Compound & System & Method & Remark & Quadrupole coupling C_Q of ¹⁷O [MHz] \\
\hline
low-density a-InGaZnO4 (ρ = 5.24 g/cm³) & O atom (bonded to 4 In; 2.92 Å from the defect) at an O vacancy holding two H (charge +2; as one H on metal and a hydroxyl; the missing O was bonded to 2 In and 1 Ga; nearest metals Ga at 1.8 Å, In at 2.3 Å, In at 2.4 Å, Ga at 3.2 Å and In at 3.4 Å) & LAK on r²SCAN geometries & such values missed their lab check; a learned potential made the glass & 3.20 \\